Computed values

According to DFT (PBEsol), Ga2AlBAs4 [R3m] has an elastic constant C44 of 42.03 GPa, a Poisson's ratio (Hill average) of 0.253, a Vickers hardness (empirical estimate) of 7.061 GPa, a longitudinal speed of sound in a polycrystal of 5.395 km/s, a transverse speed of sound in a polycrystal of 3.104 km/s and an elastic Debye temperature of 375.6 K. In the lab, unstrained AgInTe2 (I-42d) shows a smallest direct gap of 1.12 eV (300 K, absorption). According to HSE06 hybrid DFT, AgInTe2 (silver indium telluride) [I-42m] (under biaxial strain of -1% in the (110) plane) has a calculated smallest direct gap of 1.709 eV.